According to r²SCAN, Zr2TaIr in P42/mmc has a formation enthalpy of -0.47 eV per atom.

At the r²SCAN level, hexagonal delafossite ScCuO2 (remark: without LO-TO splitting) shows a top zone-centre optical mode of 746 cm⁻¹.